Simulation summary

PBEsol on rescaled r²SCAN geometries gives a suspended 0.95 nm diameter [001]-oriented nanowire of TiSi2 in No. 63 (18 atoms per repeat, as Ti6Si12) (remark: not checked against measurements) an excess energy over the bulk crystal (0 K) of 0.907 eV/atom and an excess energy per nominal surface area (0 K) of 2.48 J/m².
DFT-r2SCAN gives a freestanding 0.84-nm-thick (11-20)-oriented thin film of Pd2Al3 in No. 164 (4 atomic layers) (remark: not checked against measurements) an excess energy over the bulk crystal (0 K) of 0.351 eV/atom and an excess energy per nominal surface area (0 K) of 1.49 J/m².
PBEsol on rescaled r²SCAN geometries gives a free-standing 1 nm diameter [0001] nanowire of TaSi2 in P6222 (36 atoms per repeat, as Ta12Si24) (remark: not checked against measurements; partly reconstructed from the ideal cut) an excess energy over the bulk crystal (0 K) of 0.871 eV/atom and an excess energy per nominal surface area (0 K) of 2.44 J/m².